Calculations on an O atom (bonded to 3 In and 1 Ga; 3.09 Å from the defect) at an O vacancy (charge 0; the missing O was bonded to 2 In and 1 Ga; nearest metals In at 1.6 Å, Ga at 1.6 Å, In at 2.3 Å, In at 3.2 Å and Ga at 3.5 Å) in amorphous oxide of In and Ga in the atomic ratio 3:1 with r2SCAN (remark: not checked against measurements; a learned potential made the glass; with the core hole its sign may differ) yield an initial-state O 1s core-level shift (CLS) from the mean O binding energy in the defect-free film of 0.37 eV and a change in the atom's initial-state O 1s binding energy on introducing the defect of -0.09 eV.
Calculations on an O atom (neighbours Zn at 1.96 Å (which has 4 O), Zn at 1.98 Å (4 O), Zn at 2.06 Å (5 O), In at 2.23 Å (6 O)) in amorphous oxide of In and Zn in the atomic ratio 1:5 (defect-free, melt-quenched sample 3) with r2SCAN (remark: not checked against measurements; a learned potential made the glass) yield an initial-state O 1s core-level shift (CLS) from the mean O binding energy in the defect-free film of -0.18 eV.